Calculated properties

formula & system & functional & remark & result \\
\hline
stack of HfO2/SiO2 on Si0.5Ge0.5(001) strained to Si & interface 3, the second interface of SiO2 with HfO2 & TASK & one small model of the interface; the alloy is an ordered stand-in; the same calculation in HSE06 missed its lab check & VBM of a-SiO$_2$ referenced to the VBM of a-HfO$_2$ -0.65 eV; conduction band offset (CBO) of amorphous HfO$_2$ relative to amorphous SiO$_2$, positive if the HfO$_2$ CBM is higher -2.53 eV \\
stack of HfO2/SiO2 on Si(001) (model 2) & interface 1, the upper (001) face of Si against SiO2 & r2SCAN & one small model of the interface; the same calculation in HSE06 missed its lab check & valence band edge of Si relative to that of amorphous SiO$_2$ 3.35 eV; conduction band minimum of amorphous SiO$_2$ relative to the Si conduction band minimum 2.26 eV \\
a stack of amorphous Al2O3 on monolayer MoS2 & interface 1 & TASK & one small model of the interface; the same calculation in HSE06 missed its lab check & valence band offset (VBM of monolayer MoS2 less that of amorphous Al2O3) 0.03 eV; conduction band offset (CBM of amorphous Al2O3 less that of monolayer MoS2) 4.33 eV \\
stack of SiO2 on 4H-SiC(1-100) & at interface 1 & r2SCAN & one small model of the interface; the same calculation in HSE06 missed its lab check & valence band offset (VBM of 4H-SiC less that of amorphous SiO2) 1.72 eV; conduction band offset (CBM of amorphous SiO2 less that of 4H-SiC) 2.04 eV \\
a stack of Al2O3 on Ga-terminated GaSb(001) & interface 1, the upper cation-terminated (001) face of GaSb against Al2O3 & HISS & one small model of the interface; the same calculation in HSE06 missed its lab check & valence band edge of GaSb relative to that of amorphous Al$_2$O$_3$ 3.63 eV; conduction band step going from GaSb up to amorphous Al$_2$O$_3$ 2.00 eV \\
BN monolayer on a polar single-layer CuInP$_2$Se$_6$ substrate & polar layer strained into a √7×√7 on 1×1 coincidence cell at 19° rotation, its side without copper facing BN and its dipole pointing the opposite way & HSE06 on r2SCAN+rVV10 geometries & not checked against measurements & VBO (BN − polar layer) -0.179 eV; valence band edge E$_v$ of BN referenced to the vacuum level beneath the polar layer -6.373 eV; CBO (BN CBM minus polar-layer CBM) 4.174 eV; E$_{CB}$ of BN on the vacuum scale (zero in the vacuum beneath the polar layer) -0.267 eV \\
a-SiO$_2$ film on a-InGaZnO$_4$ & at interface 2 & r2SCAN & one small model of the interface; the same calculation in HSE06 missed its lab check & VBM of a-InGaZnO$_4$ referenced to the VBM of a-SiO$_2$ 1.17 eV; conduction band offset (CBO) of amorphous SiO$_2$ relative to amorphous InGaZnO$_4$, positive if the SiO$_2$ CBM is higher 3.69 eV \\
a stack of amorphous HfO2 on amorphous InGa3Zn2O8 & interface 2 & TASK & one small model of the interface; the same calculation in HSE06 missed its lab check & VBM of a-InGa$_3$Zn$_2$O$_8$ referenced to the VBM of a-HfO$_2$ 0.09 eV; conduction band offset (CBO) of amorphous HfO$_2$ relative to amorphous InGa$_3$Zn$_2$O$_8$, positive if the HfO$_2$ CBM is higher 2.51 eV \\
MoS$_2$ monolayer on a polar single-layer CuGaP$_2$Se$_6$ substrate & 2×2-on-1×1 interface, polar layer strained to the common lattice, with both its dipole and its Cu side facing away from MoS$_2$ & rev-vdW-DF2 with spin-orbit coupling & not checked against measurements & VBO (MoS$_2$ − polar layer) -0.233 eV; valence band edge E$_v$ of MoS$_2$ referenced to the vacuum level beneath the polar layer -5.689 eV; CBO (MoS$_2$ CBM minus polar-layer CBM) 0.620 eV; E$_{CB}$ of MoS$_2$ on the vacuum scale (zero in the vacuum beneath the polar layer) -4.008 eV \\
PtSe$_2$ monolayer on a polar single-layer CuInP$_2$Se$_6$ substrate & polar layer strained into a √3×√3 on 1×1 coincidence cell at 30° rotation, its side without copper facing PtSe$_2$ and its dipole pointing the opposite way & HSE06 on r2SCAN+rVV10 geometries & not checked against measurements & VBO (PtSe$_2$ − polar layer) 0.425 eV; valence band edge E$_v$ of PtSe$_2$ referenced to the vacuum level beneath the polar layer -5.596 eV; CBO (PtSe$_2$ CBM minus polar-layer CBM) 0.254 eV; E$_{CB}$ of PtSe$_2$ on the vacuum scale (zero in the vacuum beneath the polar layer) -3.651 eV \\
monolayer GaSe on a polar monolayer of α-In2Se3-type Ga2Se3 & 1×1 on 1×1 cells, the polar layer strained to fit, the polar layer's dipole towards GaSe, which lies on its fourfold side & HSE06 on r2SCAN+rVV10 geometries & not checked against measurements & VBO (GaSe − polar layer) -0.915 eV; valence band edge E$_v$ of GaSe referenced to the vacuum level beneath the polar layer -7.485 eV \\
a stack of SiO2 on Si(001) under 1.5% biaxial compression & interface 1 & TASK & one small model of the interface; the same calculation in HSE06 missed its lab check & valence band edge of Si relative to that of amorphous SiO$_2$ 3.38 eV; conduction band minimum of amorphous SiO$_2$ relative to the Si conduction band minimum 4.32 eV \\
GaTe monolayer of the GaSe structure type on a polar single-layer α-In$_2$Se$_3$ substrate & 1×1 on 1×1 cells, the polar layer strained to fit, the polar layer's dipole towards GaSe-type GaTe, which lies on its fourfold side & HSE06 on r2SCAN+rVV10 geometries & not checked against measurements & valence band offset (GaSe-type GaTe's edge minus the polar layer's) -0.020 eV; valence band edge of GaSe-type GaTe relative to the vacuum below the polar layer -7.026 eV; conduction band offset (GaSe-type GaTe's edge minus the polar layer's) 0.343 eV; conduction band edge of GaSe-type GaTe relative to the vacuum below the polar layer -5.046 eV \\
stack of SiO2 on Si3N4 (model 2) & at interface 1 & r2SCAN & one small model of the interface; the same calculation in HSE06 missed its lab check & VBM of a-Si$_3$N$_4$ referenced to the VBM of a-SiO$_2$ 2.51 eV; conduction band offset (CBO) of amorphous SiO$_2$ relative to amorphous Si$_3$N$_4$, positive if the SiO$_2$ CBM is higher 0.30 eV \\
a stack of SiO2 on the polar faces of GaN & interface 1, the Ga face, (0001), of GaN against SiO2 & HISS & one small model of the interface; the same calculation in HSE06 missed its lab check & valence band edge of GaN relative to that of amorphous SiO$_2$ 1.33 eV; conduction band step going from GaN up to amorphous SiO$_2$ 3.16 eV \\
monolayer H-WTe2 on a polar monolayer of α-In2Se3 & 2×2 on √3×√3 cells, rotated by 30°, the polar layer strained to fit, the polar layer's dipole away from H-WTe2, which lies on its sixfold side & rev-vdW-DF2 & not checked against measurements; rough, as the gap is nearly or fully closed & valence band offset (H-WTe2's edge minus the polar layer's) 1.103 eV; valence band edge of H-WTe2 relative to the vacuum below the polar layer -4.341 eV; conduction band offset (H-WTe2's edge minus the polar layer's) 1.298 eV; conduction band edge of H-WTe2 relative to the vacuum below the polar layer -3.204 eV \\
stack of HfO2 on In-terminated InAs(001) & interface 1, the upper cation-terminated (001) face of InAs against HfO2 & HISS & one small model of the interface; the same calculation in HSE06 missed its lab check & valence band edge of InAs relative to that of amorphous HfO$_2$ 2.95 eV; conduction band step going from InAs up to amorphous HfO$_2$ 2.86 eV \\
stack of orthorhombic Hf0.5Zr0.5O2(100) on amorphous SiO2 & at interface 2 & HISS & one small model of the interface; the same calculation in HSE06 missed its lab check & valence band offset (VBM of orthorhombic Hf0.5Zr0.5O2 less that of amorphous SiO2) 0.48 eV; conduction band offset (CBM of amorphous SiO2 less that of orthorhombic Hf0.5Zr0.5O2) 1.62 eV \\
a stack of SiO2 on relaxed Si0.75Ge0.25(001) & interface 1 & HISS & one small model of the interface; the alloy is an ordered stand-in; the same calculation in HSE06 missed its lab check & valence band edge of Si$_{0.75}$Ge$_{0.25}$ relative to that of amorphous SiO$_2$ 4.70 eV; conduction band step going from Si$_{0.75}$Ge$_{0.25}$ up to amorphous SiO$_2$ 2.57 eV \\
stack of Si3N4 on the polar faces of Al0.25Ga0.75N & interface 1, the metal face, (0001), of Al0.25Ga0.75N against Si3N4 & HISS & one small model of the interface; the same calculation in HSE06 missed its lab check & valence band edge of Al$_{0.25}$Ga$_{0.75}$N relative to that of amorphous Si$_3$N$_4$ -0.66 eV; conduction band step going from Al$_{0.25}$Ga$_{0.75}$N up to amorphous Si$_3$N$_4$ 1.33 eV \\
a stack of amorphous SiO2 on β-Ga2O3(010) & interface 2 & TASK & one small model of the interface; the same calculation in HSE06 missed its lab check & valence band offset (VBM of β-Ga2O3 less that of amorphous SiO2) -0.22 eV; conduction band offset (CBM of amorphous SiO2 less that of β-Ga2O3) 4.50 eV \\
a-La$_2$O$_3$ film on a-HfO$_2$ & at interface 1 & HISS & one small model of the interface; the same calculation in HSE06 missed its lab check & VBM of a-La$_2$O$_3$ referenced to the VBM of a-HfO$_2$ 0.84 eV; conduction band offset (CBO) of amorphous HfO$_2$ relative to amorphous La$_2$O$_3$, positive if the HfO$_2$ CBM is higher 0.16 eV \\
Si$_4$O$_5$N$_2$ deposited on Si(001) & at interface 1 & HSE06 & one small model of the interface; this method missed its lab check & valence band edge of Si relative to that of amorphous Si$_4$O$_5$N$_2$ 2.49 eV; conduction band minimum of amorphous Si$_4$O$_5$N$_2$ relative to the Si conduction band minimum 2.38 eV \\
single MoSe$_2$ sheet on a polar monolayer In$_2$S$_3$ substrate of the α-In$_2$Se$_3$ structure type & 2×2/√3×√3 stacking, 30° rotation, mismatch taken up by the polar layer, its sixfold-coordinated side facing MoSe$_2$ and its dipole pointing away & rev-vdW-DF2 & not checked against measurements; rough, as the gap is nearly or fully closed & VBO (MoSe$_2$ − polar layer) 1.309 eV; valence band edge E$_v$ of MoSe$_2$ referenced to the vacuum level beneath the polar layer -4.353 eV; E$_{CB}$ of MoSe$_2$ on the vacuum scale (zero in the vacuum beneath the polar layer) -2.825 eV \\